DFT results

r2SCAN predicts that HfTi2VN4 [Cm] has a volume per atom of 10.0 Å³/atom.